First-principles data

Calculations on free-standing 1T-SnS2 monolayer with In at the S site with rev-vdW-DF2 (remark: the same atoms are lower as another defect; such values missed their lab check) yield an E(+/0) - E_VBM of 1.07 eV, an E_CBM - E(+/0) of 0.42 eV, a defect level ε(+1/0) with respect to the vacuum level of -5.88 eV, an E(0/-) - E_VBM of 1.48 eV, an E_CBM - E(0/-) of 0.00 eV and a defect level ε(0/-1) with respect to the vacuum level of -5.47 eV.
With HSE06 on r2SCAN geometries, we obtain for an O atom (bonded to 1 Ga and 3 Zn at 1.93 to 2.05 Å) in amorphous GaZnO_x (Ga/Zn = 1/5) (pristine, quenched model 3) (remark: such values missed their lab check; a learned potential made the glass) a C_Q (e²qQ/h) of ¹⁷O of -2.40 MHz.
With r2SCAN on r2SCAN+rVV10 geometries, we obtain for a surface O atom (bonded to 2 Si, and to Al of the adsorbate; 0.1 Å above the adsorbate-free surface's top heavy atom) beside intact adsorbed AlCl3 on α-cristobalite SiO2(101) surface carrying 4.9 Si-H per nm² (adsorbate coverage of 0.61 per nm²) an O Bader charge (ground state) of -1.67 e and a Q_Bader of O (final state, incl. core-hole charge) of -0.97 e.
With r2SCAN + T-matrix and Boltzmann transport, we obtain for substitutional H on the O site in monoclinic ZrO2 (threefold-coordinated O site, -1 charge state, free-carrier scattering neglected, directionally averaged) (remark: this method missed its lab check on dopants that give free carriers; the defect's scattering is probably a little low; the change in the bonds probably reaches beyond the atoms calculated; the host's anharmonic force constants fit less well than usual; sensitive to a small gap between the defect's levels) a defect concentration nd that lowers κL by 10% at 300 K of 6.1e+19 cm^-3.
With LAK + Landauer transport, we obtain for S at the Σ3 (111)[1-10] symmetric tilt grain boundary in bcc W (interstitial, 1.44 solute atoms per nm²) (remark: the same calculation in r2SCAN missed its lab check on pure metals' clean boundaries; may not be converged) a solute-induced increase in specific grain boundary resistance of -0.27 fΩ m², a RA of 1.41 fΩ m², a mean electron reflectivity of 50.9 % and a G/A (Landauer) of 0.3615 ×10¹⁵ S/m².
Calculations on the band of the antisymmetric Ru-O stretch of O bonded to three Cu and Ru (mixed with the symmetric Cu-O stretch of O bonded to three Cu; antisymmetric Cu-O stretch of O bonded to three Cu and Ru; one mode per cell) at the reacting site after the step RuO4 → RuO3* + O* on clean Cu(111) (0.9 nm² per periodic cell) with DFT-PBEsol (remark: such values missed their lab check in r2SCAN+rVV10; the product may have lower forms) yield a harmonic vibrational wavenumber ν̃ of 533 1/cm.
With harmonic transition-state theory on optB88-vdW//rev-vdW-DF2, we obtain for loss of one H atom from adsorbed CH3C(CH3)N to the surface, forming CH3C(CH2)N* and H*, on Al-terminated NiAl(100) (remark: the same calculation in rev-vdW-DF2 missed its lab check on barriers) a log10 of the forward rate coefficient in s⁻¹ at 200 °C of 3.9, a log10 of the forward rate coefficient in s⁻¹ at 300 °C of 5.2, a log10 of the forward rate coefficient in s⁻¹ at 400 °C of 6.2 and a base-10 logarithm of the per-site reverse rate constant in s⁻¹ at 300 °C and unit coverages of 1.4.
Calculations on a surface Ga atom (bonded to 3 O, and to F of the adsorbate; 0.1 Å below the adsorbate-free surface's top heavy atom; one of 2 alike) beside reacted WF6 (split into F5W (on Ga and O) and F (on Ga)) on pristine (010) facet of β-phase Ga2O3 (adsorbate coverage of 0.73 per nm²) with PBEsol ΔSCF on r2SCAN+rVV10 geometries (remark: its lab check passed, but had no case like this; the surface is metastable, as it has a lower form; other products may be lower) yield a Ga 2p3/2 binding energy shift relative to the substrate peak of 0.13 eV.